Simulation summary

Within r2SCAN meta-GGA, ordered LaZn2Ge0.5Si1.5 in P-4m2, #115 is found to have a shear modulus of 41.7 GPa, a Young's modulus of 107 GPa, a Poisson ratio of 0.29, a density of 6.06 g/cm³, a hydrostatic bulk modulus of 83.4 GPa and a universal anisotropy index of 0.49. Ir2MnAl in P4/mmm was studied in r2SCAN meta-GGA, where its mean Bader basin volume (Ir) equals 20.5 Å³, its mean Bader basin volume (Mn) equals 9.1 Å³ and its mean Bader basin volume (Al) equals 4.4 Å³. GaCoV in P-62m, #189 was studied in r2SCAN meta-GGA, where its nearest neighbours (Co–Ga) equals 2.44 Å and its nearest neighbours (V–Co) equals 2.53 Å. Within r2SCAN+rVV10, Sc2BaP2 in P-3m1, #164 is found to have a mean Bader basin volume (Ba) of 28.8 Å³, a mean Bader basin volume (Sc) of 13.4 Å³ and a mean Bader basin volume (P) of 36.5 Å³. Within r2SCAN meta-GGA, Pu2FeBaN4 in Cmcm, #63 is found to have a calculated whole band gap of the insulating spin of 1.46 eV. Within r2SCAN meta-GGA, Ni4MgB in P6/mmm, #191 is found to have a formation energy of -0.2 eV per atom. Within r2SCAN meta-GGA, CaSiB in P-6m2, #187 is found to have a field gradient Vzz (B) of 0.46 ×10²¹ V/m², a field gradient's asymmetry (B) of 0.00, a quadrupole coupling size (B) of 0.453 MHz and a highest NQR line (B) of 0.226 MHz. Within r2SCAN+rVV10, Bi2SnIn3Ca3 in P-62m, #189 is found to have a mean interband ε2 from 800 to 2500 nm of 35. Within r2SCAN meta-GGA, PtCs2Se2 in Immm, #71 is found to have a r2SCAN gap without the coupling of 1.27 eV. Within r2SCAN meta-GGA, SnGa7In12 in R-3, #148 is found to have a states at Fermi level with spin-orbit coupling of 0.44 per eV per atom. Within r2SCAN meta-GGA, Y5Pd2Bi in I4/mcm is found to have a mean Bader basin volume (Y) of 19.3 Å³, a mean Bader basin volume (Pd) of 33.3 Å³ and a mean Bader basin volume (Bi) of 44.8 Å³. Within r2SCAN meta-GGA, Hf3As2 in Pnma, #62 is found to have an elastic constant (C11) of 233 GPa, an elastic constant (C12) of 105 GPa, an elastic constant (C13) of 85.5 GPa, an elastic constant (C22) of 203 GPa, an elastic constant (C23) of 120 GPa and an elastic constant (C33) of 230 GPa. Within r2SCAN meta-GGA, Ta2Fe5SiB2 in P4/mbm is found to have a plasma frequency of 1.91 eV, a rms Fermi velocity of 2.24 ×10⁵ m/s, a resistivity times mean free path of 33.7 ×10⁻¹⁶ Ω m², a lowest plasma frequency of 1.13 eV, a highest plasma frequency of 2.90 eV and a resistivity times mean free path along best axis of 16.6 ×10⁻¹⁶ Ω m². Within r2SCAN+U shifted to the HSE06 gap, Fe5Si3O12 in Cc, #9 is found to have a refractive index at long wavelengths of 1.96, an electronic permittivity of 3.82, a refractive index at 589 nm of 2.02, a birefringence at long wavelengths of 0.004, a birefringence at 589 nm of 0.015 and an onset of direct absorption at 1 per μm of 2.44 eV. Rb2KCrH6 in Fm-3m was studied in r2SCAN shifted to the HSE06 gap, where its refractive index at long wavelengths equals 1.67, its electronic permittivity equals 2.79, its refractive index at 589 nm equals 1.70, its Abbe number equals 33, its onset of direct absorption at 1 per μm equals 5.32 eV and its calculated onset above band gap equals 0.20 eV. Within r2SCAN meta-GGA, RhMnCaP2 in I-4m2, #119 is found to have a shear modulus of 66.1 GPa, a Young's modulus of 164 GPa, a Poisson ratio of 0.24, a density of 5.44 g/cm³, a hydrostatic bulk modulus of 107 GPa and a universal anisotropy index of 0.10. WZr2B6 in P6/mmm, #191 was studied in r2SCAN meta-GGA, where its sizes of spin moments (with spin-orbit coupling, W) equals 0.30 μB and its net spin moment (with spin-orbit coupling) equals 0.46 μB per formula unit. Within r2SCAN+rVV10, C4H8N6O2 in P2_1/c, #14 is found to have an electron density of states mass of 10 m_e, an effective density of conduction states at 300 K of 8.2e+20 per cm³, a distance to the next conduction band of 0.00 eV, a hole mass of 4.8 m_e, a hole density of states mass of 6.4 m_e and an effective density of valence states at 300 K of 4e+20 per cm³. Within r2SCAN meta-GGA, PuCu2Na2Se4 in C2/m, #12 is found to have a net magnetic moment of 0.0 μB per atom. Within r2SCAN meta-GGA, GaRuLa4 in C2/c, #15 is found to have a states at the Fermi level per eV per atom of its element (La 5d) of 0.62, a states at the Fermi level per eV per atom of its element (La 4f) of 0.061, a states at the Fermi level per eV per atom of its element (Ru 4d) of 0.30, a states at the Fermi level per eV per atom of its element (Ga 4s) of 0.022 and a states at the Fermi level per eV per atom of its element (Ga 4p) of 0.35. Ba2MgAg3Al4 in P-4m2 was studied in r2SCAN meta-GGA, where its colour CIELAB (L*) equals 82, its colour CIELAB (a*) equals -2, its colour CIELAB (b*) equals 12 and its colour CIELAB (C*) equals 13. Within r2SCAN+rVV10 shifted to the HSE06 gap, ZnTbCsS3 in Cmcm, #63 is found to have a refractive index at 589 nm (along a) of 2.29, a refractive index at 589 nm (along b) of 2.18 and a refractive index at 589 nm (along c) of 2.30. Pt4Pd3Ir in I4/mmm, #139 was studied in r2SCAN meta-GGA, where its elastic constant (C11) equals 326 GPa, its elastic constant (C12) equals 215 GPa, its elastic constant (C13) equals 211 GPa, its elastic constant (C33) equals 311 GPa, its elastic constant (C44) equals 90.4 GPa and its elastic constant (C66) equals 109 GPa. Within r2SCAN meta-GGA, Sn3Sr2 in Immm, #71 is found to have a formation energy of -0.6 eV per atom.